| compound | space group | system | functional | remark | isotropic ²⁷Al HFCC [MHz] | ²⁷Al anisotropic hyperfine constant b (A∥ = a + 2b) [MHz] |
|---|---|---|---|---|---|---|
| alpha-Al2O3 | No. 167 | C_Al-C_Al complex, charge +3, spin 1/2, about C1 symmetry, nucleus: Al with 6 O at 1.81 to 2.19 Å, 1.9 Å from the atom with the most spin | PBEsol on HSE06 geometries | the isotropic part lacks core polarization | -14.2 | 0.80 |
| AlN | - | point defect Ca_Al, charge 0, spin 1/2, about Cs symmetry, nucleus: Al with 4 N at 1.87 to 1.90 Å, 4.53 Å from the atom with the most spin, mean of 2 alike | r²SCAN on HSE06 geometries | the isotropic part lacks core polarization | 1.76 | 1.73 |